Simulation summary

A (11-20) slab of Y3Sb2Se (P-3m1) (film thickness 8.5 Å) was studied in HISS+SOC, where its vacuum work function equals 3.45 eV. A (11-20) slab of VTa2NbC4 (R-3m) (film thickness 7.7 Å) was studied in r²SCAN+SOC, where its vacuum work function equals 3.90 eV. A film, in (110) orientation, of Y3Zn2Ga (approximately 8 Å thick, with Al on the outermost Ga sites) was studied in mBEEF, where its vacuum work function equals 3.79 eV. Within LDA, a (11-20) slab of Ti2NAs (R3m) (film thickness 6.3 Å) is found to have a vacuum work function of 4.25 eV. Within HSE06, a (100) slab of Nb4CrN5 (I4/m) (film thickness 10.3 Å) (remark: doubtful) is found to have a vacuum work function of 3.18 eV. A Pb_Ga center (next to 1 In, 2 S and 1 Se) in a sheet of In3Ga3SSe5 (substituted fraction x = 1/9) was studied in HSE06 (remark: doubtful: the k-mesh, or the interpolation on it, may be too coarse), where its vacuum work function equals 5.30 eV. Within PBEsol, a (100) slab of BaScAu (P4/nmm) (film thickness 9.6 Å) is found to have a vacuum work function of 2.63 eV. Within r2SCAN, a (001) film of LaAlGe2 (about 7 Å thick (on the ordered crystal's own axes), with Cu for the outermost Al) (remark: doubtful) is found to have a vacuum work function of 4.02 eV. Within HISS, the (100) surface of Ag8Al (I4/mmm) (8.5 Å film) is found to have a vacuum work function of 4.15 eV. A (001) slab of MnPt3Cu (Cmcm) (film thickness 7.7 Å) was studied in HSE06 (remark: not the ground state), where its vacuum work function equals 4.86 eV. A (100) slab of ordered Ta0.125Nb0.875 (I4/mmm) (film thickness 4.6 Å) was studied in r²SCAN+SOC, where its vacuum work function equals 4.47 eV. A (010) slab of Sr2PdAg (P2_1/m) (film thickness 9.2 Å) was studied in r²SCAN+SOC, where its vacuum work function equals 2.64 eV. The (001) surface of Ti3Nb2C4 (C2/m) (13.1 Å film) was studied in N12, where its vacuum work function equals 3.08 eV. Within r2SCAN, a (11-20) slab of ordered Sr0.25Ca0.75Cu (P3m1) (film thickness 4.2 Å) is found to have a vacuum work function of 2.97 eV. A (11-20) slab of FeCo2 (P-3m1) (film thickness 7.9 Å) was studied in PBEsol, where its vacuum work function equals 4.99 eV. Within PBEsol, a (001) slab of PdTeI (P4_2/mmc) (film thickness 5.6 Å) is found to have a vacuum work function of 4.83 eV. A (100) slab of TaW4 (I4/m) (film thickness 14.2 Å) was studied in r2SCAN, where its vacuum work function equals 4.38 eV. Within r2SCAN, a (110) film of HfPtNiIn (about 9 Å thick, with Cd for the outermost In) is found to have a vacuum work function of 4.25 eV. Within r²SCAN+SOC, a (110) slab of ordered SrMg0.5Zn0.5 (P4/mmm) (film thickness 11.0 Å) is found to have a vacuum work function of 2.64 eV. A (110) slab of ScCoPtGa (F-43m) (film thickness 6.5 Å) was studied in PBEsol, where its vacuum work function equals 4.23 eV. Within HSE12s, a (001) film of Nb2Co7 (about 12 Å thick, with Ni for the outermost Co) (remark: doubtful) is found to have a vacuum work function of 4.41 eV. A (10-10) slab of La3Pt2In3 (P-62m) (film thickness 20.2 Å) was studied in HSE06, where its vacuum work function equals 2.83 eV. A (100) slab of Ta2AuAl (I4/mmm) (film thickness 7.8 Å) was studied in vdW-DF3-opt1, where its vacuum work function equals 4.35 eV. Within optPBE-vdW, a (100) slab of Ti2VSi2Ge (Cmmm) (film thickness 10.6 Å) is found to have a vacuum work function of 4.20 eV. Within HSE06, a (10-11) slab of Mo3N2 (R-3c) (film thickness 4.2 Å) is found to have a vacuum work function of 3.78 eV. A (11-20) slab of La2FeSnO6 (R-3) (film thickness 8.7 Å) was studied in HSEsol (remark: not the ground state; doubtful: the cell's symmetry or starting geometry may have kept it from a lower structure), where its vacuum work function equals 4.77 eV. Within PBEsol, a (11-20) slab of Ru4RhNi (P3m1) (film thickness 8.0 Å) is found to have a vacuum work function of 4.58 eV. A (010) slab of Zr2VN3 (Immm) (film thickness 6.7 Å) was studied in LDA (remark: doubtful), where its vacuum work function equals 2.87 eV. Within BEEF-vdW, a (110) slab of MnFe2F8 (I-42m) (film thickness 10.0 Å) (remark: not the ground state) is found to have a vacuum work function of 7.31 eV. Within r²SCAN+rVV10, a (101) slab of LaTa2Fe3 (P4/mmm) (film thickness 11.6 Å) is found to have a vacuum work function of 3.67 eV. A (11-20) slab of NiBiTe (P3m1) (film thickness 8.0 Å) was studied in SG4, where its vacuum work function equals 4.36 eV. A (110) slab of IrCoPtAl (P4mm) (film thickness 3.9 Å) was studied in LDA, where its vacuum work function equals 5.07 eV.